| formula | space group | system | method | approx. Ru share of PDOS(E$_F$) [%] | approx. Mo share of PDOS(E$_F$) [%] |
|---|---|---|---|---|---|
| Ru (ruthenium metal) | P6$_3$/mmc | random substitution of ruthenium by molybdenum, concentration of 12.0 per 100 host sites | r2SCAN on PBEsol geometries | 89 | 11 |